Simulation summary

When a surface Cu atom (bonded to 9 Cu, and to Si and Br of the adsorbate; 0.1 Å above the adsorbate-free surface's top heavy atom) beside reacted SiH2Br2 (split into BrH2Si (on Cu) and Br (on Cu)) on clean Cu(111) (at a coverage of 1.14/nm²) is calculated with r2SCAN+rVV10 (remark: other products may be lower), the Cu-Cu bond length (min) is 2.49 angstrom, the d_max(Cu–Cu) is 2.60 angstrom, the bond length between surface Cu and adsorbate Si is 2.51 angstrom and the bond length between surface Cu and adsorbate Br is 2.79 angstrom.